{"formula": "amorphous form of InGaZnO4", "case": "Ga atom (bonded to 4 O; 3.42 Å from the defect) at an O vacancy holding one H (charge -1; as H on metal; the missing O was bonded to 1 In and 3 Zn; nearest metals In at 1.4 Å, Zn at 2.2 Å, Zn at 2.4 Å, Zn at 3.0 Å and In at 3.2 Å)", "xc": "HSE06 on r2SCAN geometries", "remark": "such values missed their lab check; a learned potential made the glass; metals trap two of the electrons, and in HSE06 such forms are almost never as stable as charge +1; includes a lasting rearrangement of the glass", "quadrupole coupling C_Q of ⁷¹Ga [MHz]": 9.7}
{"formula": "a-InGaZnO (In:Ga:Zn = 1:3:2)", "case": "Ga atom (bonded to 4 O; 2.43 Å from the defect) at interstitial H (charge -1; as a hydroxyl; nearest metals Ga at 2.4 Å, Zn at 2.5 Å, Zn at 2.5 Å, Zn at 2.7 Å and Ga at 2.7 Å)", "xc": "LAK on r2SCAN geometries", "remark": "such values missed their lab check; a learned potential made the glass; metals trap two of the electrons, and in HSE06 such forms are almost never as stable as charge +1; includes a lasting rearrangement of the glass", "quadrupole coupling C_Q of ⁷¹Ga [MHz]": 20.4}
{"formula": "amorphous form of Ga2O3", "case": "Ga atom (bonded to 5 O; 2.92 Å from the defect) at interstitial H (charge -1; as H on metal; nearest metals Ga at 1.5 Å, Ga at 2.7 Å, Ga at 2.9 Å, Ga at 3.1 Å and Ga at 3.4 Å)", "xc": "HSE06 on r2SCAN geometries", "remark": "such values missed their lab check; a learned potential made the glass; usually not the lowest form at this charge", "quadrupole coupling C_Q of ⁷¹Ga [MHz]": 23.0}